crystal; space group; system; method; result
ZnCdBe2Te3Se; Cm; (010) slab, 10.3 Å thick layer; HSE06@PBE; IP 5.92 eV
β-TaNO; P21/c; (001) surface, 10.1 Å film; LDA; IP 7.19 eV
Al3In2AsSb4; R3m; (11-20) slab, 6.7 Å thick layer; PBE; electron affinity 4.62 eV
ordered Cd0.5Zn0.5S; P3m1; Te substituting for S (Te(S)) (next to 1 Cd and 3 Zn), substituted fraction x = 1/18; HSE06@PBE; "calculated max. energy gap near EF 2.400 eV; calculated gap between the highest occupied and lowest unoccupied levels 2.400 eV"